Calculated properties

Ga$_{2}$CuAsS$_{2}$ in I-4m2, No. 119, +1% strain applied along the [100] axis by hybrid DFT (HSE06) (remark: without LO-TO splitting) → highest zone-center phonon frequency 349 cm-1
PtNa$_{2}$IBr$_{5}$ in P1, No. 1 by DD-r²SCANH → computed band gap 2.93 eV
Ta5Fe in P4/mmm, +1.2% biaxial strain in the (100) plane by DFT (r2SCAN) → lowest optical phonon at the zone centre (negative if imaginary) 64.41 cm⁻¹
ordered CaIn$_{1.5}$Ga$_{0.5}$Te$_{4}$ in Pm, No. 6, ε$_{biax}$ = +3.6% in the (010) plane by PET-OMat-S (machine-learned potential) → lowest optical phonon at the zone centre (negative if imaginary) 21.20 cm⁻¹